## HfF [R-3m]
r2SCAN+rVV10 results
density ρ: 10.44 g/cc
cohesive energy (E_coh): 6.22 eV per atom
Fermi-level density of states: 0.181 per eV per atom

## GdSI [#59]
r2SCAN+D3 results
density ρ: 4.99 g/cc
energy relative to competing phases: 13 meV atom⁻¹
experiment: GdSI (hexagonal, P-6): density = 4.98 g/cm³ (X-ray density)

## Pb3(CO3)2F2 [Cm]
HSE06 results
calculated lowest direct bandgap: 5.30 eV

## V2BeP [#11]
r2SCAN results
calculated VBM–CBM gap: 0.00 eV

## Ag2HgS2 [C2/m]
HSE06 results
calculated lowest direct bandgap: 1.39 eV

## Ba3SiO3 [#121]
r2SCAN results
density ρ: 5.32 g/cc
energy relative to competing phases: 20 meV atom⁻¹
cohesive energy (E_coh): 5.27 eV per atom

## EuNiAl4 [Cmcm]
r2SCAN results
shear modulus μ: 65.3 GPa
E-modulus: 155 GPa

## Cs2RbCoF6 [#225], non-spin-polarized
r2SCAN+U results
calculated VBM–CBM gap: 3.88 eV

## EuTl [#221]
r2SCAN results
shear modulus μ: 18.9 GPa
E-modulus: 48 GPa

## LiCrTe2 [#227], transition: Curie
r2SCAN fit to orders results
paramagnetic Curie temperature θp by total-energy mapping of magnetic orders: 309 K
magnon bandwidth W from a fit to the energies of magnetic configurations: 93 meV

## U6C5As3 [#12]
the learned potential PET-OMATPES, at its own relaxed structure and not DFT's results
V0 (MLIP-relaxed structure): 18.28 Å^3/atom
formation energy ΔEf with structures relaxed and evaluated by a machine-learned interatomic potential: -0.636 eV per atom
energy relative to competing phases from a machine-learning potential at its own optimized geometries: 32 meV atom⁻¹

## RbFePdF6 [#131]
r2SCAN+U results
E_f: -2.33 eV per atom

## LaRhAs [P63/mmc]
r2SCAN results
density ρ: 7.96 g/cc
energy relative to competing phases: 24 meV atom⁻¹
cohesive energy (E_coh): 5.34 eV per atom
Fermi-level density of states: 0.97 per eV per atom

## UIr2Si2 [#129]
r2SCAN results
E_f: -0.96 eV per atom

## CsAlGe3O8 [#164]
r2SCAN+rVV10 results
mean atomic volume: 15.5 Å^3/atom

## NpTiO5 [P2221]
r2SCAN+rVV10 results
E_f: -2.98 eV per atom

## EuBr2 [Fm-3m]
r2SCAN+rVV10 results
density ρ: 5.34 g/cc
energy relative to competing phases: 31 meV atom⁻¹
cohesive energy (E_coh): 4.08 eV per atom
experiment: EuBr2 (P4/n): density = 5.44 g/cm³

## Na2Li2HgAs2 [#194], non-spin-polarized
r2SCAN results
E_f: -0.53 eV per atom

## Na2CdGe [P63/mmc]
r2SCAN results
density ρ: 3.76 g/cc
energy relative to competing phases: 90 meV atom⁻¹
cohesive energy (E_coh): 1.90 eV per atom
Fermi-level density of states: 0.17 per eV per atom

## Lu3Pt5Al6 [#139]
r2SCAN results
net spin moment: 0.00 Bohr magnetons per atom

## Cu2Si2O5 [#2]
r2SCAN results
net spin moment: 0.00 Bohr magnetons per atom

## KRuO2 [#12]
r2SCAN+rVV10 results
remark: the magnetic order is undecided
max. atomic moment: 0.64 μ_B
magnetisation μ0M: 0.23 T
magnitude of the spin polarisation of the Fermi-level density of states: 100 %
E(lowest non-FM order) − E(FM): 0.0 meV per magnetic atom

## CrAs2O7 [#2], element: Li
r2SCAN+U results
average Li insertion potential: 4.56 V
theoretical specific capacity for lithium insertion: 84 mAh/g

## MnPt3Sb8 [#148]
r2SCAN results
max. atomic moment: 3.51 μ_B
magnetisation μ0M: 0.00 T
magnitude of the spin polarisation of the Fermi-level density of states: 0.0 %
E(lowest non-FM order) − E(FM): -18 meV per magnetic atom